Simulation summary

PBE gives LiNbO3-type LiTaO3 (11-20) (10.3 Å slab) a valence band maximum below the vacuum level of 6.80 eV. WC predicts that ordered Ga0.5Al0.5N (11-20) (space group No. 160) (9.5 Å slab) has a valence band maximum below the vacuum level of 5.75 eV. r²SCAN+rVV10 gives ordered Mg0.5Zn0.5O (11-20) (space group No. 156) (4.9 Å slab) a valence band maximum below the vacuum level of 5.84 eV. Measurements on MgO (Fm-3m) find an ionisation energy of 6.7 eV (MIES). LDA predicts that the (10-10) surface of wurtzite MgO (space group P63mc) (5.7 Å film) has a valence band maximum below the vacuum level of 5.89 eV. PBEsol gives the (010) surface of monoclinic Li2ZrO3 (space group C2/c) (13.6 Å film) a valence band maximum below the vacuum level of 5.33 eV. r²SCAN+rVV10 gives a sheet of SnGeBr2I2 (space group P2/m) (2 layers) a valence band maximum below the vacuum level of 5.99 eV. PBEsol predicts that ordered Zr0.5Ti0.5O2 (100) (space group No. 119) (7.8 Å slab) has a valence band maximum below the vacuum level of 6.85 eV. PBE+D3(BJ) gives a 2D slab of PtS2 (space group No. 164) (3L) a valence band maximum below the vacuum level of 5.40 eV. LDA predicts that SrCu2S2 (101) (space group No. 139) (10.7 Å slab) has a valence band maximum below the vacuum level of 4.72 eV. PBEsol gives trirutile MgTa2O6 (001) (4.6 Å slab) a valence band maximum below the vacuum level of 7.43 eV. PBEsol predicts that the (11-20) surface of Zn4SSeTe2 (space group P3m1) (8.2 Å film) has a valence band maximum below the vacuum level of 5.48 eV. PBEsol predicts that Ge (001) (H-terminated 10.1 Å slab) has a valence band maximum below the vacuum level of 4.70 eV.